thermal ALD of CuAl2 on Al/Cu-terminated θ-CuAl2(101) from [Cu(Me-amd)]2, then Al(CH3)3, doses: 10 Pa for 2 s then 100 Pa for 10 s, with 5 s purges, Me-amd: N,N'-dimethylacetamidinate
functional: a mean-field microkinetic model on RPBE//rev-vdW-DF2 (worse than guessing on published processes)
remark: this model missed its lab check; growth from the precursor alone may be false; the precursor already loosens a ligand as it lands; the model has no sink for the precursor's carbon, so any that stays limits growth; saturation is unsure, as dense layers rebuild the surface; self-limited growth, off the film's composition, with solid C favoured
net Al growth per cycle at 200 °C: 0.011 atoms/nm²
net Cu growth per cycle at 200 °C: 2.1 atoms/nm²

β-gallium oxide [#12], pair made of a germanium atom occupying a gallium lattice site and a magnesium atom occupying a gallium lattice site, most favourable atomic arrangement for each defect charge
functional: HSEsol
remark: the supercell may bias an open shell's anisotropy; not checked against measurements
rate of change of the formation energy with equibiaxial tensile strain in (001), charge +1, Fermi level at the top of the valence band: -125 meV/%
strain sensitivity of the charged-state formation energy at the VBM, q = +1, uniaxial tensile stress along [100], signed per unit tensile strain: -62 meV/%